Simulation summary

* Hf2NbRu5B2 (P4/mbm): r²SCAN elastic stiffness C11 442 GPa, elastic stiffness C12 200 GPa, elastic stiffness C13 151 GPa, elastic stiffness C33 505 GPa, elastic stiffness C44 126 GPa, elastic stiffness C66 158 GPa
* CaNiAl (Pbcm): r²SCAN formation energy from the elements -0.4 eV/atom
* SrPd4SnP2 (P4/mmm): r²SCAN real part ε1 of the complex permittivity for 633 nm light -6.1, imaginary part of the relative permittivity at 633 nm 11
* Sc3TaRh4 (P4/mmm): r²SCAN reflectivity (450 nm) 35 %, reflectivity (550 nm) 44 %, reflectivity (633 nm) 54 %, reflectivity (650 nm) 56 %